* cristobalite-type BAsO4 (I-4): AFQMC on cohesion (with the RPA's size correction) E_coh (AFQMC) 5.24 eV/atom, relative correlation contribution to the cohesive energy 40 %
* GeO₆Rb₂Te (R3, #146): AFQMC on cohesion (with the RPA's size correction) E_coh (AFQMC) 4.07 eV/atom, relative correlation contribution to the cohesive energy 53 %